Calculated properties

amorphous InGaZnO4 generated with a cooling rate of 270 K/ps, Ga atom (bonded to 5 O; 3.53 Å from the defect) at an O vacancy holding two H (charge 0; as two H on metals; the missing O was bonded to 3 Zn; nearest metals Zn at 1.6 Å, Zn at 2.1 Å, Zn at 2.3 Å, Zn at 3.1 Å and In at 3.7 Å) by r2SCAN (remark: not checked against measurements; a learned potential made the glass; with the core hole its sign may differ) => initial-state Ga 1s core-level binding energy shift relative to the Ga average in the defect-free film -0.44 eV, initial-state Ga 1s core-level binding energy shift relative to the same atom in the defect-free structure -0.02 eV